{"formula": "Al2 B1 Ga1 N4", "sg": "P21, monoclinic", "xc": "r2SCAN", "density [g cm⁻³]": 4.01, "cohesive energy [eV/atom]": 5.60}
{"formula": "F4 Ge1 Zn1", "sg": "P21/c, monoclinic", "xc": "r2SCAN", "density [g cm⁻³]": 4.24, "E_hull (compound itself excluded from the hull) [meV atom⁻¹]": 35, "cohesive energy [eV/atom]": 3.86}
{"formula": "Cr1 Ni2 S4", "sg": "Imma, orthorhombic", "xc": "r2SCAN", "density [g cm⁻³]": 4.43, "E_hull (compound itself excluded from the hull) [meV atom⁻¹]": 20, "cohesive energy [eV/atom]": 4.19, "N(EF) [per eV per atom]": 0.36}
{"formula": "Cd1 In1 Na1 Sb2", "sg": "P2/m, monoclinic", "xc": "r2SCAN+rVV10", "density [g cm⁻³]": 5.58, "E_hull (compound itself excluded from the hull) [meV atom⁻¹]": 44, "cohesive energy [eV/atom]": 2.44, "N(EF) [per eV per atom]": 0.02}
{"formula": "Fe1 Ni2 O6 Os1", "sg": "R3, rhombohedral", "xc": "r2SCAN+U", "density [g cm⁻³]": 7.47, "E_hull (compound itself excluded from the hull) [meV atom⁻¹]": 31}
{"formula": "C2 Cr1 Mn2 Ti2", "sg": "I4/mmm, tetragonal", "xc": "PBEsol", "density [g cm⁻³]": 6.22, "E_hull (compound itself excluded from the hull) [meV atom⁻¹]": 70, "N(EF) [per eV per atom]": 0.43}
{"formula": "HgMnGeO4", "sg": "Pnma", "xc": "r2SCAN+U+rVV10", "density [g cm⁻³]": 7.44}
{"formula": "Bi1 Ir1 Se5 Y1", "sg": "P21/m, monoclinic", "xc": "r2SCAN+rVV10", "density [g cm⁻³]": 7.21, "E_hull (compound itself excluded from the hull) [meV atom⁻¹]": 56, "cohesive energy [eV/atom]": 4.42, "N(EF) [per eV per atom]": 0.02}
{"formula": "Li1 P1 S1 Sn1", "sg": "Pca21, orthorhombic", "xc": "r2SCAN", "density [g cm⁻³]": 3.36, "E_hull (compound itself excluded from the hull) [meV atom⁻¹]": 33, "cohesive energy [eV/atom]": 3.46}
{"formula": "Ag1 Ga1", "sg": "Pm-3m, cubic", "case": "non-spin-polarized", "xc": "r2SCAN+rVV10", "density [g cm⁻³]": 8.69, "cohesive energy [eV/atom]": 2.97, "N(EF) [per eV per atom]": 0.335}
{"formula": "Hg1 Mg2 O3", "sg": "P-1, triclinic", "xc": "r2SCAN+rVV10", "density [g cm⁻³]": 6.80, "E_hull (compound itself excluded from the hull) [meV atom⁻¹]": 54, "cohesive energy [eV/atom]": 4.27}
{"formula": "Cr2 I6 V1", "sg": "Pnnm, orthorhombic", "xc": "r2SCAN+U+rVV10", "density [g cm⁻³]": 5.18}
{"formula": "B3 Y4", "sg": "Cmcm, orthorhombic", "xc": "r2SCAN", "density [g cm⁻³]": 4.66, "E_hull (compound itself excluded from the hull) [meV atom⁻¹]": 46, "cohesive energy [eV/atom]": 5.37, "N(EF) [per eV per atom]": 0.59}
{"formula": "Mo1 N5 W2", "sg": "P63/mmc, hexagonal", "xc": "r2SCAN", "density [g cm⁻³]": 8.53, "cohesive energy [eV/atom]": 5.94, "N(EF) [per eV per atom]": 0.33}
{"formula": "Al5 Fe2 Ge3", "sg": "Pmma, orthorhombic", "xc": "r2SCAN", "density [g cm⁻³]": 4.67, "E_hull (compound itself excluded from the hull) [meV atom⁻¹]": 74, "cohesive energy [eV/atom]": 3.98, "N(EF) [per eV per atom]": 0.23}
{"formula": "Ni3 O5 Sn1", "sg": "Pc, monoclinic", "xc": "r2SCAN+U+rVV10", "density [g cm⁻³]": 6.84, "E_hull (compound itself excluded from the hull) [meV atom⁻¹]": 33}
{"formula": "Al1 O5 V2", "sg": "C2/c, monoclinic", "xc": "r2SCAN+U", "density [g cm⁻³]": 3.78, "E_hull (compound itself excluded from the hull) [meV atom⁻¹]": 95}
{"formula": "NiFeHfO5", "sg": "P-1", "xc": "r2SCAN+U", "density [g cm⁻³]": 6.68, "E_hull (compound itself excluded from the hull) [meV atom⁻¹]": 192}
{"formula": "Ba1 Ga2 O5 Pb1", "sg": "Imma, orthorhombic", "case": "non-spin-polarized", "xc": "r2SCAN+U", "density [g cm⁻³]": 7.87}
{"formula": "SrTaO3(SO4)", "sg": "R-3m", "xc": "r2SCAN", "density [g cm⁻³]": 5.29, "E_hull (compound itself excluded from the hull) [meV atom⁻¹]": 288, "cohesive energy [eV/atom]": 5.51, "N(EF) [per eV per atom]": 0.38}
{"formula": "Ag1 O6 P1 Sc2", "sg": "P-1, triclinic", "xc": "r2SCAN+rVV10", "density [g cm⁻³]": 4.12, "E_hull (compound itself excluded from the hull) [meV atom⁻¹]": 148, "cohesive energy [eV/atom]": 6.02}
{"formula": "Mo1 O1 S3 Sr2", "sg": "Pnma, orthorhombic", "xc": "r2SCAN", "density [g cm⁻³]": 3.91, "E_hull (compound itself excluded from the hull) [meV atom⁻¹]": 277, "cohesive energy [eV/atom]": 4.80}
{"formula": "As1 Se2", "sg": "P21, monoclinic", "xc": "r2SCAN+rVV10", "density [g cm⁻³]": 5.10, "E_hull (compound itself excluded from the hull) [meV atom⁻¹]": 21, "cohesive energy [eV/atom]": 2.91}
{"formula": "Al1 As4 Cu1 Sn2", "sg": "I-4, tetragonal", "xc": "r2SCAN", "density [g cm⁻³]": 5.25, "E_hull (compound itself excluded from the hull) [meV atom⁻¹]": 3}